First-principles data

According to r2SCAN+rVV10, P-43m Cu3NbSe4(110) on Fm-3m Rb2O(110) has an interface dipole potential of 2.66 eV. According to DFT-r2SCAN, recoil-free γ-ray resonance absorption by gold-197 in AuPdY₂ [Amm2, no. 38] has a QS(Au) of -2.12 mm/s, an EFG tensor eigenvalue V_zz for Au of -18.9 ×10²¹ V/m² and a (V_xx − V_yy)/V_zz at the Au site of 0.59. According to DFT-r2SCAN, Zn₅Pt₂Sr [Immm, no. 71] has an EFG tensor eigenvalue V_zz for Pt of 8.70 ×10²¹ V/m² and a (V_xx − V_yy)/V_zz at the Pt site of 0.87. At the DFT-r2SCAN level, Ga₅As₃S₃ [Pmm2, no. 25] shows a single-axis rms displacement u_rms (Ga, 298 K) of 0.098 Å, a single-axis rms displacement u_rms (As, 298 K) of 0.089 Å and a single-axis rms displacement u_rms (S, 298 K) of 0.106 Å. According to DFT-r2SCAN, V(Bi)⁰ in CuBiO₃ [Pnma, no. 62] (Bi-rich) has an unrelaxed defect formation energy of 8.46 eV. At the r2SCAN + SOC level, CuMg₂Ca₂P₃ [P6₃/mmc, no. 194] (remark: The undoped crystal's own electrons and holes change the coefficient by 10 μV/K or more up to 10¹⁹ per cm³ at 900 K, and the second set's often at heavier doping and lower temperature too. Those values hang on the gap, and on giving electrons and holes the same relaxation time. r2SCAN usually makes a gap too narrow. HSE06 gives these bands a gap of 1.15 eV) shows a thermopower S (undoped, T = 900 K) of 5 μV/K. According to DFT-r2SCAN, recoil-free γ-ray resonance absorption by gold-197 in AlAuNiZr [P6₃mc, no. 186] has a QS(Au) of -0.25 mm/s, an EFG tensor eigenvalue V_zz for Au of -2.35 ×10²¹ V/m² and a (V_xx − V_yy)/V_zz at the Au site of 0.00. According to HSE06 + SOC, electrons in BaCaGaF7 [P2/c] has an absolute Seebeck coefficient S(T = 600 K) at doping level N = 1e+18 cm⁻³ of -506 μV/K, an absolute Seebeck coefficient S(T = 600 K) at doping level N = 1e+19 cm⁻³ of -310 μV/K and an absolute Seebeck coefficient S(T = 600 K) at doping level N = 1e+20 cm⁻³ of -133 μV/K. At the r2SCAN+U level, CoCaP₄O₁₂ [C2/c, no. 15] (at 300 K) shows a frequency at which the normalised accumulated lattice thermal conductivity for 100 nm crystallites reaches 90% of 224 1/cm. According to DFT-r2SCAN, La2Pt15Au2 [R-3m] has an EFG tensor eigenvalue V_zz for Au of 15.1 ×10²¹ V/m² and a (V_xx − V_yy)/V_zz at the Au site of 0.00. According to r2SCAN+rVV10, P-43m Cu3TaS4(100) on Cmcm La3TaO7(100) has a work of interfacial separation of 1.00 J/m2 and an interface dipole potential of 3.04 eV. At the DFT-r2SCAN level, In₂PtCo₂Sc₅ [P4/mbm, no. 127] shows a magnetic ordering (Curie) temperature of 117 K and a spin wave (SW) bandwidth W_SW of 334 meV. At the DFT-r2SCAN level, Ba₃CoC₃N₃ [P6₃/m, no. 176] (at 300 K) shows an anharmonic phonon linewidth as a percentage of phonon frequency (weighted by heat capacity) of 1.5. At the r2SCAN + SOC level, CuY₃GeS₇ [P6₃, no. 173] shows a Seebeck coefficient along a at zero doping and T = 900 K of -192 μV/K and an intrinsic S_cc(900 K) of -1154 μV/K. According to r2SCAN+rVV10, TaN(112̄0) (P6̄2m) on cubic PdSb₂(100) has a Φ(TaN) − Φ(PdSb₂) of 0.51 eV. At the DFT-r2SCAN level, Ga₂Cu₂TeSe₃ [C2, no. 5] shows a single-axis rms displacement u_rms (Cu, 298 K) of 0.126 Å, a single-axis rms displacement u_rms (Ga, 298 K) of 0.100 Å, a single-axis rms displacement u_rms (Te, 298 K) of 0.095 Å and a single-axis rms displacement u_rms (Se, 298 K) of 0.096 Å. According to DFT-r2SCAN, IrRhY₂Si₄ [Amm2, no. 38] has an EFG tensor eigenvalue V_zz for Ir of 3.89 ×10²¹ V/m², a (V_xx − V_yy)/V_zz at the Ir site of 0.18, an unsigned quadrupole coupling constant (QCC) of Ir of 76.8 MHz and a highest Ir NQR frequency of 38.6 MHz. At the DFT-r2SCAN level, Ti4AuSnC2 [P-6m2] shows an EFG tensor eigenvalue V_zz for Au of -38.5 ×10²¹ V/m², a (V_xx − V_yy)/V_zz at the Au site of 0.00, an unsigned quadrupole coupling constant (QCC) of Au of 509 MHz and a highest Au NQR frequency of 254 MHz. According to r2SCAN+rVV10, BaAu2SnSeS3 [P1] has a Ba a-axis RMS displacement at 298 K of 0.153 Å, a Ba rms displacement from equilibrium along b, ⟨u_b²⟩^(1/2), at 298 K of 0.146 Å, an rms displacement of Ba along c at 298 K of 0.156 Å, an Au a-axis RMS displacement at 298 K of 0.137 Å, an Au rms displacement from equilibrium along b, ⟨u_b²⟩^(1/2), at 298 K of 0.138 Å and an rms displacement of Au along c at 298 K of 0.138 Å. At the r2SCAN+rVV10 level, IrRb₄SbCl₁₂ [P4/mmm, no. 123] shows a transport spin polarisation of -34 %. According to DFT-r2SCAN, recoil-free γ-ray resonance absorption by gold-197 in AuNi₂Y₃ [P4/mmm, no. 123] has a QS(Au) of -0.50 mm/s, an EFG tensor eigenvalue V_zz for Au of -4.75 ×10²¹ V/m² and a (V_xx − V_yy)/V_zz at the Au site of 0.00. At the DFT-r2SCAN level, Ga₃IrSr₃ [C2/m, no. 12] shows an EFG tensor eigenvalue V_zz for Ir of -12.8 ×10²¹ V/m², a (V_xx − V_yy)/V_zz at the Ir site of 0.79, an unsigned quadrupole coupling constant (QCC) of Ir of 252 MHz and a highest Ir NQR frequency of 139 MHz. At the r2SCAN + SOC level, AgPt₂Ni [P4/mmm, no. 123] shows an orbital magnetic moment of nickel with spins along c of 0.039 μB, an orbital magnetic moment of platinum with spins along c of 0.082 μB, a μ_orb of Ni (spins ∥ a) of 0.000 μB, a μ_orb of Pt (spins ∥ a) of 0.105 μB and a μ_orb of Ag (spins ∥ a) of -0.004 μB. At the DFT-r2SCAN level, IrCoCa₂O₆ [P1̄, no. 2] shows an asymptotic Curie temperature of 58 K. At the DFT-r2SCAN level, Ir₃Y₄Ge [Pmm2, no. 25] shows a (V_xx − V_yy)/V_zz at the Ge site of 0.24. According to DFT-r2SCAN, HfIrGa [Pnma] has an unsigned quadrupole coupling constant (QCC) of Ir of 483 MHz and a highest Ir NQR frequency of 268 MHz. According to DFT-r2SCAN, Na3Gd(CO3)3 [Ama2] has a C a-axis RMS displacement at 298 K of 0.095 Å, a C rms displacement from equilibrium along b, ⟨u_b²⟩^(1/2), at 298 K of 0.093 Å, an rms displacement of C along c at 298 K of 0.093 Å, an O a-axis RMS displacement at 298 K of 0.121 Å, an O rms displacement from equilibrium along b, ⟨u_b²⟩^(1/2), at 298 K of 0.108 Å and an rms displacement of O along c at 298 K of 0.121 Å. At the DFT-r2SCAN level, Al₂AuSr [Cmcm, no. 63] shows an unsigned quadrupole coupling constant (QCC) of Au of 141 MHz and a highest Au NQR frequency of 78.6 MHz. At the DFT-r2SCAN level, Ga₄AuBa₂Ge₃ [P4̄m2, no. 115] shows an EFG tensor eigenvalue V_zz for Au of -14.5 ×10²¹ V/m² and a (V_xx − V_yy)/V_zz at the Au site of 0.00. At the r2SCAN with HSE06 band edges level, interstitial Bi in Mg3BiN [Pm-3m] (remark: further charges may be stable) shows a number of unpaired electrons in the +3 charge state of 0.00, a number of unpaired electrons in the +1 charge state of 0.00, a number of unpaired electrons in the 0 charge state of 1 and a number of unpaired electrons in the -1 charge state of 0.00. According to DFT-r2SCAN, recoil-free γ-ray resonance absorption by gold-197 in AuPtBa₃ [C2/m, no. 12] has a QS(Au) of -0.63 mm/s, an EFG tensor eigenvalue V_zz for Au of -5.91 ×10²¹ V/m² and a (V_xx − V_yy)/V_zz at the Au site of 0.02. According to r2SCAN with HSE06 band edges, H on O's site in wurtzite ZnO [P63mc] (in the growth that favours it most) (remark: further charges may be stable) has a formation energy with the Fermi level at midgap of 0.39 eV.